DFT results

## amorphous ternary oxide containing gallium and zinc in a mole ratio of 5 to 1, Ga atom (bonded to 5 O; 3.69 Å from the defect) at an O vacancy (charge +2; the missing O was bonded to 3 Ga; nearest metals Ga at 1.9 Å, Ga at 2.2 Å, Ga at 2.3 Å, Ga at 3.0 Å and Ga at 3.5 Å)
HSE06 on r2SCAN geometries results
remark: such values missed their lab check; a learned potential made the glass
gallium-71 quadrupolar coupling C_Q: -17.8 MHz